DFT results

crystal, system, method, remark, result
the reaction CCHCHC* → CCHCC* + H* on Mo(110), -, optB88-vdW//rev-vdW-DF2, not checked against measurements, ΔEr (each adsorbed species calculated separately) 0.05 eV
"OH-covered Cu2O(100) (5.6 bridging OH per nm²), a model for native Cu oxide", "reaction [C4H9O3P]H* + MoCl5 → [C4H9O3P]MoCl4* + HCl at a full inhibitor layer of butylphosphonic acid (bound by BuPO3H2 + OH* → PC4H10O3* + H2O; 5.6 per nm²), less one molecule per cell,, 1.43 nm² of surface per supercell", rev-vdW-DF2//r²SCAN+rVV10, not checked against measurements; the reference layer relaxed to a lower form, "ΔE, separated reactants → separated products 1.24 eV"
the reaction Ir(CH2CHCH2)(CO)3* + O* → Ir(CH2CCH2)(CO)3* + OH* on Ir(111), -, r²SCAN+rVV10//rev-vdW-DF2, this method puts whole depositions too far uphill; a bond is so stretched that an adsorbate may be little more than its pieces; a ligand is bound by another atom than usual, ΔEr (each adsorbed species calculated separately) -0.03 eV
CHCH2CH2C* dissociation to CCH2CH2C* + H* at the (0001) surface of ruthenium, -, r²SCAN+rVV10//rev-vdW-DF2, not checked against measurements, ΔEr (each adsorbed species calculated separately) -0.48 eV
"H/Si(001)-(2×1), H-covered everywhere but the reaction site", "reaction SiH3* → SiH* + H2(g) (elimination from an adsorbed fragment; the group's H leaves with one of its own H atoms) at the two atoms of one dimer (Ge-SiH3 and Ge-H), slab model with a 2.36 nm² lateral cell", HSE06-D3(BJ)//r²SCAN+rVV10, not checked against measurements; other bonds change too, "energy change of reaction, final state = separated products 1.97 eV; ΔE_rxn (adsorbed products, before desorption) 1.88 eV; energy cost of desorbing the gaseous product from the surface 0.09 eV"
clean W(110), "reaction Mo(CO)6 → Mo(CO)5* + CO* at a full inhibitor layer of iodoethane (bound by EtI → C2H4* + I* + ½ H2; 2.7 per nm²), less one molecule per cell,, 1.48 nm² of surface per supercell", rev-vdW-DF2//r²SCAN+rVV10, "not checked against measurements; other bonds change too; the inhibitors move aside, over an unknown barrier; the reference layer relaxed to a lower form", adsorbed-product state energy with respect to the isolated reactants -3.61 eV
splitting of adsorbed CH3C(CH)CH into adsorbed CH3C(C)CH and one hydrogen adatom on the nitrogen-terminated (10-11) plane of epsilon-phase TaN, -, r²SCAN+rVV10//rev-vdW-DF2, not checked against measurements, ΔEr (each adsorbed species calculated separately) -0.05 eV
the reaction Al(C2H5)3* + ScBr3* → Al(C2H5)3Br* + ScBr2* on Al/Sc-terminated Al3Sc(111), -, RPBE//rev-vdW-DF2, this method puts whole depositions too far uphill, ΔEr (each adsorbed species calculated separately) 0.85 eV
dissociation of adsorbed Ti(CH3)(NH3)Cl3 into adsorbed Ti(CH3)(NH2)Cl3 and H on the N/Ti-terminated TiN(100) surface, -, RPBE//rev-vdW-DF2, this method puts whole depositions too far uphill, ΔEr (each adsorbed species calculated separately) 0.49 eV
α-cristobalite SiO2(101) with 4.9 single silanols per nm², "reaction O-Hf(C5H5)(NMe2)2* + O → O-Hf(C5H5)(NMe2)(NMeCH2)* + OH (hydrogen abstraction by a radical; following O-H* + HfCp(NMe2)3 → O-Hf(C5H5)(NMe2)2* + HNMe2; the grafted Hf is bonded to one O of the surface), 1.63 nm² cell", rev-vdW-DF2//r²SCAN+rVV10, not checked against measurements, "energy of reaction between isolated reactants and isolated products -0.73 eV; best-site reaction energy including product desorption, from separated reactants to separated products (best of the sites found) -0.78 eV"
breakdown of CNH already adsorbed on Al/Ni-terminated NiAl(110) into NH* and adsorbed C, -, r²SCAN+rVV10//rev-vdW-DF2, not checked against measurements, ΔEr (each adsorbed species calculated separately) -0.40 eV
CH3CH2CH_ads → CH3CH2C_ads + H_ads step on the Ru/Si-terminated surface of CsCl-type RuSi(110), -, r²SCAN+rVV10//rev-vdW-DF2, not checked against measurements, ΔEr (each adsorbed species calculated separately) -0.08 eV
adsorbate-free β-Si3N4(0001), "reaction Hf(NEtMe)4 → Hf(NEtMe)3* + NEtMe* (dissociative adsorption), slab model with a 1.50 nm² lateral cell", rev-vdW-DF2//r²SCAN+rVV10, not checked against measurements; other bonds change too, "reaction energy with the separated reactants as the zero of energy, to the product -5.39 eV"
dissociation of adsorbed AlCl3 into adsorbed AlCl2 and Cl on the Al/Rh-terminated RhAl(110) surface, -, r²SCAN+rVV10//rev-vdW-DF2, this method puts whole depositions too far uphill, ΔEr (each adsorbed species calculated separately) -0.18 eV
a-HfO2 with a surface OH coverage of 6.7 per nm², "reaction O-H* + HfCl4 → O-HfCl3* + HCl at a full inhibitor layer of hexanethiol (bound by HexSH + OH* → C6H13S* + H2O; 4.2 per nm²), less one molecule per cell,, 1.19 nm² of surface per supercell", optB88-vdW//r²SCAN+rVV10, not checked against measurements; one patch of a glass that a learned potential made; the separated products may be too high, "ΔE, separated reactants → separated products -0.92 eV"
amorphous Al2O3 with 7.2 OH per nm², "reaction O-[C4H12NSi]* + MoO2Br2 → O-MoOBr2(O[C4H12NSi])* at a full inhibitor layer of bis(dimethylamino)dimethylsilane (bound by SiMe2(NMe2)2 + H* → SiC4H12N* + C2H7N; 1.8 per nm²), 1.11 nm² cell", optB88-vdW//r²SCAN+rVV10, not checked against measurements; one patch of a glass that a learned potential made; the slab has a lower form, adsorbed-product state energy with respect to the isolated reactants -0.84 eV